* Ba2Ca2SbBiS in I4mm, No. 107: r2SCAN+SOC atomic volume 36.0 Å3/atom
* BaYAuTe3 in Cmcm: r²SCAN atomic volume 32.3 Å3/atom
* Pb2CdS3 (lead cadmium sulfide) in Immm, No. 71: r²SCAN atomic volume 24.5 Å3/atom
* 4H-GeC in P63mc: PET-MAD-S 1.6+D3(BJ) (machine-learned potential) atomic volume 11.8 Å3/atom
* Fe-Co-Pd compound Fe3Co2Pd in P4/mmm, No. 123: GGA-PBEsol atomic volume 11.7 Å3/atom
* Ca2Sn2TeSeO12 in C2, No. 5: GGA-PBEsol atomic volume 13.1 Å3/atom
* In5N2PAs2 in R3m, No. 160: PET-OMAD-S (machine-learned potential) atomic volume 22.1 Å3/atom
* Sc2BiTe (scandium bismuth telluride) in R-3m, No. 166: PET-MAD-S 1.6 (machine-learned potential) atomic volume 26.3 Å3/atom
* TaTiNb5Pd in Immm: GGA-PBEsol atomic volume 16.9 Å3/atom
* Ru-Ni-Ir-Co compound Ru5Ni5IrCo in Imm2, No. 44: PET-OMat-S (machine-learned potential) atomic volume 12.4 Å3/atom
* chromium silicon telluride in R-3, No. 148: r2SCAN+D3(BJ) atomic volume 27.7 Å3/atom
* CdSnZnO3 (cadmium tin zinc oxide) in P21/m, No. 11: HSE06 atomic volume 14.2 Å3/atom